First-principles data

1. monoclinic LiB2N2H11 (space group P21/c, #14), hole-type charge carriers: HSE06+SOC absolute Seebeck coefficient S(T = 600 K) at doping level N = 1e+18 cm⁻³ 806 μV/K, absolute Seebeck coefficient S(T = 600 K) at doping level N = 1e+19 cm⁻³ 608 μV/K, absolute Seebeck coefficient S(T = 600 K) at doping level N = 1e+20 cm⁻³ 409 μV/K, absolute Seebeck coefficient S(T = 600 K) at doping level N = 1e+21 cm⁻³ 212 μV/K
2. rhombohedral TlRbO2 (space group R-3m, #166), hole-type charge carriers: HSE06+SOC absolute Seebeck coefficient S(T = 600 K) at doping level N = 1e+18 cm⁻³ 851 μV/K, absolute Seebeck coefficient S(T = 600 K) at doping level N = 1e+19 cm⁻³ 653 μV/K, absolute Seebeck coefficient S(T = 600 K) at doping level N = 1e+20 cm⁻³ 455 μV/K, absolute Seebeck coefficient S(T = 600 K) at doping level N = 1e+21 cm⁻³ 261 μV/K
3. orthorhombic BiMgBa2Sb (space group Cmc21, #36), free carriers (electrons): r2SCAN+SOC (remark: The undoped crystal's own electrons and holes change the coefficient by 10 μV/K or more up to 10¹⁸ per cm³ at 900 K, and the second set's often at heavier doping and lower temperature too. Those values hang on the gap, and on giving electrons and holes the same relaxation time. r2SCAN usually makes a gap too narrow. HSE06 gives these bands a gap of 0.82 eV) absolute Seebeck coefficient S(T = 600 K) at doping level N = 1e+18 cm⁻³ -493 μV/K, absolute Seebeck coefficient S(T = 600 K) at doping level N = 1e+19 cm⁻³ -299 μV/K, absolute Seebeck coefficient S(T = 600 K) at doping level N = 1e+20 cm⁻³ -132 μV/K, absolute Seebeck coefficient S(T = 600 K) at doping level N = 1e+21 cm⁻³ -53 μV/K
4. tetragonal YOF, hole-type charge carriers: r2SCAN+SOC absolute Seebeck coefficient S(T = 600 K) at doping level N = 1e+18 cm⁻³ 839 μV/K, absolute Seebeck coefficient S(T = 600 K) at doping level N = 1e+19 cm⁻³ 641 μV/K, absolute Seebeck coefficient S(T = 600 K) at doping level N = 1e+20 cm⁻³ 442 μV/K, absolute Seebeck coefficient S(T = 600 K) at doping level N = 1e+21 cm⁻³ 244 μV/K
5. monoclinic ordered Ba1.5Sr0.5MgSi2O7 (space group Cm, #8), hole-type charge carriers: HSE06+SOC (remark: The holes are so heavy that they may hop rather than move in bands, which the calculation assumes) absolute Seebeck coefficient S(T = 600 K) at doping level N = 1e+18 cm⁻³ 818 μV/K, absolute Seebeck coefficient S(T = 600 K) at doping level N = 1e+19 cm⁻³ 620 μV/K, absolute Seebeck coefficient S(T = 600 K) at doping level N = 1e+20 cm⁻³ 421 μV/K, absolute Seebeck coefficient S(T = 600 K) at doping level N = 1e+21 cm⁻³ 224 μV/K
6. beta-NaFeO2-type SnMgN2, free carriers (electrons): r2SCAN+SOC absolute Seebeck coefficient S(T = 600 K) at doping level N = 1e+18 cm⁻³ -370 μV/K, absolute Seebeck coefficient S(T = 600 K) at doping level N = 1e+19 cm⁻³ -184 μV/K, absolute Seebeck coefficient S(T = 600 K) at doping level N = 1e+20 cm⁻³ -59 μV/K
7. monoclinic NbLi2O3 (space group C2/m, #12), hole-type charge carriers: HSE06+SOC absolute Seebeck coefficient S(T = 600 K) at doping level N = 1e+18 cm⁻³ 722 μV/K, absolute Seebeck coefficient S(T = 600 K) at doping level N = 1e+19 cm⁻³ 524 μV/K, absolute Seebeck coefficient S(T = 600 K) at doping level N = 1e+20 cm⁻³ 328 μV/K, absolute Seebeck coefficient S(T = 600 K) at doping level N = 1e+21 cm⁻³ 151 μV/K
8. Zn2OSe (space group I-42d), holes: HSE06+SOC absolute Seebeck coefficient S(T = 600 K) at doping level N = 1e+18 cm⁻³ 771 μV/K, absolute Seebeck coefficient S(T = 600 K) at doping level N = 1e+19 cm⁻³ 573 μV/K, absolute Seebeck coefficient S(T = 600 K) at doping level N = 1e+20 cm⁻³ 375 μV/K, absolute Seebeck coefficient S(T = 600 K) at doping level N = 1e+21 cm⁻³ 182 μV/K